Compound & Space group & Theory & Result \\
\hline
CuPtTe$_{4}$ & #10 & r2SCAN+rVV10 & interband ε2 (0.5 eV) 89; interband ε2 (0.75 eV) 63; interband ε2 (1 eV) 46; interband ε2 (1.25 eV) 50; interband ε2 (1.5 eV) 38; interband ε2 (2 eV) 22 \\
PdAg7 & Fm-3m & r²SCAN & interband ε2 (0.5 eV) 191; interband ε2 (0.75 eV) 53; interband ε2 (1 eV) 16; interband ε2 (1.25 eV) 6.9; interband ε2 (1.5 eV) 5.1; interband ε2 (2 eV) 6.6 \\
TaPt$_{9}$Zn$_{2}$ & #123 & r²SCAN & interband ε2 (3 eV) 18; interband ε2 (5 eV) 7.3 \\
TaNb$_{2}$ & #139 & r²SCAN & interband ε2 (0.5 eV) 35; interband ε2 (0.75 eV) 11; interband ε2 (1 eV) 8.2; interband ε2 (1.25 eV) 9.8; interband ε2 (1.5 eV) 11; interband ε2 (2 eV) 12 \\
Y3ScC2Te2 & P3m1 & r²SCAN & interband ε2 (3 eV) 6.1; interband ε2 (5 eV) 9.3 \\
BaMg$_{2}$Tl$_{2}$ & #139 & r²SCAN & interband ε2 (0.5 eV) 30; interband ε2 (0.75 eV) 24; interband ε2 (1 eV) 19; interband ε2 (1.25 eV) 19; interband ε2 (1.5 eV) 28; interband ε2 (2 eV) 17 \\
CaYPd$_{8}$B$_{2}$ & #191 & r²SCAN & interband ε2 (0.5 eV) 42; interband ε2 (0.75 eV) 39; interband ε2 (1 eV) 37; interband ε2 (1.25 eV) 32; interband ε2 (1.5 eV) 28; interband ε2 (2 eV) 19 \\
rhombohedral Cr$_{2}$Se$_{3}$ & - & r²SCAN & interband ε2 (0.5 eV) 13; interband ε2 (0.75 eV) 11; interband ε2 (1 eV) 11; interband ε2 (1.25 eV) 8.7; interband ε2 (1.5 eV) 8.4; interband ε2 (2 eV) 7.9 \\
Zr$_{2}$Co$_{3}$Pt & #166 & r²SCAN & interband ε2 (3 eV) 16; interband ε2 (5 eV) 9.5 \\
Y$_{2}$Si$_{3}$ & #44 & r²SCAN & interband ε2 (3 eV) 15; interband ε2 (5 eV) 10 \\
ScCo$_{4}$Sn$_{2}$Ge$_{4}$ & #121 & r²SCAN & interband ε2 (3 eV) 18; interband ε2 (5 eV) 15 \\
Rh$_{2}$CrGe & #225 & r²SCAN & interband ε2 (0.5 eV) 57; interband ε2 (0.75 eV) 38; interband ε2 (1 eV) 23; interband ε2 (1.25 eV) 18; interband ε2 (1.5 eV) 16; interband ε2 (2 eV) 18 \\
MgHfZrIn & P4/nmm & r²SCAN & interband ε2 (0.5 eV) 52; interband ε2 (0.75 eV) 52; interband ε2 (1 eV) 45; interband ε2 (1.25 eV) 40; interband ε2 (1.5 eV) 30; interband ε2 (2 eV) 26 \\
Mg4Pt5Al & P4/mmm & r²SCAN & interband ε2 (0.5 eV) 100; interband ε2 (0.75 eV) 42; interband ε2 (1 eV) 23; interband ε2 (1.25 eV) 21; interband ε2 (1.5 eV) 19; interband ε2 (2 eV) 15 \\
Sc3Ni8Cu & R3m & r²SCAN & interband ε2 (3 eV) 12; interband ε2 (5 eV) 8.2 \\
Nd$_{3}$Ag$_{4}$Sn$_{4}$ & #71 & r²SCAN & interband ε2 (3 eV) 19; interband ε2 (5 eV) 6.7 \\
La$_{2}$PdCuAs$_{2}$O$_{2}$ & #115 & r²SCAN & interband ε2 (3 eV) 10; interband ε2 (5 eV) 4.7 \\
Ba$_{5}$Te$_{4}$I & #71 & r2SCAN+rVV10 & interband ε2 (3 eV) 1.8; interband ε2 (5 eV) 6.2 \\
Pt$_{3}$Sn$_{2}$ & #63 & r²SCAN & interband ε2 (0.5 eV) 38; interband ε2 (0.75 eV) 22; interband ε2 (1 eV) 27; interband ε2 (1.25 eV) 23; interband ε2 (1.5 eV) 20; interband ε2 (2 eV) 16 \\
Ca4Ir8As7 & P21/m & r²SCAN & interband ε2 (3 eV) 11; interband ε2 (5 eV) 7.4 \\
Ca$_{2}$NiAuN & #123 & r²SCAN & interband ε2 (0.5 eV) 40; interband ε2 (0.75 eV) 24; interband ε2 (1 eV) 13; interband ε2 (1.25 eV) 10; interband ε2 (1.5 eV) 11; interband ε2 (2 eV) 12 \\
Sc6BiAs2Te3 & C2/m & r²SCAN & interband ε2 (3 eV) 9.4; interband ε2 (5 eV) 9.0 \\
Pd$_{7}$InSi$_{2}$ & #139 & r²SCAN & interband ε2 (0.5 eV) 100; interband ε2 (0.75 eV) 43; interband ε2 (1 eV) 26; interband ε2 (1.25 eV) 26; interband ε2 (1.5 eV) 27; interband ε2 (2 eV) 18 \\
Cu$_{2}$Zn$_{3}$ & #164 & r²SCAN & interband ε2 (3 eV) 10; interband ε2 (5 eV) 5.1 \\